Formula, Space group, Functional, Formation energy [eV/atom]
CO2, Pbcn, MACE-MPA-0+D3(BJ) (machine-learned potential), -1.51